Q: What does dielectric-dependent range-separated hybrid r2SCAN give for S on Se's site in free-standing monolayer InSe?
A: The stable charge state at midgap Fermi level is 0.00 e and the sole stable charge state is 0.00 e.